Computed values

Si(100)-(2×1), with one H on each dimer atom, after 6.8 exchanges per nm² of H for F, one impact of a neutral 25 eV Ar atom, incident along the normal, aimed at a point 0.1 Å from the highest Si atom, on a line that passes 0.59 Å from F 1.5 Å above the top and 0.10 Å from Si at the top, slab at 0 K, depths below the host's highest atom, negative above it / r²SCAN molecular dynamics (remark: one trajectory, not a mean) / E_kin of the projectile at 42.3 fs: 4.29 eV / E_kin of the projectile at 61.7 fs: 0.87 eV / E_kin of the projectile at 101.8 fs: 0.38 eV / E_kin of the projectile at 141.9 fs: 0.52 eV / E_kin of the projectile at 210.9 fs: 0.79 eV / E_kin of the projectile at 243.9 fs: 0.79 eV
reconstructed clean β-Si₃N₄(0001), one impact of a neutral 75 eV Ar atom, impinging along the normal, 0.1 Å from the highest Si atom, its line 0.10 Å from an Si 0.6 Å down from the top and 1.66 Å from an N at the top, 0 K slab, depth counted downward from the host's highest atom, negative above it / r²SCAN molecular dynamics (remark: one trajectory, not a mean) / E_kin of the projectile at 0.7 fs: 75.02 eV / E_kin of the projectile at 4.1 fs: 74.94 eV / E_kin of the projectile at 7.5 fs: 74.17 eV / E_kin of the projectile at 11 fs: 69.97 eV / E_kin of the projectile at 14.7 fs: 39.12 eV / E_kin of the projectile at 15.7 fs: 24.77 eV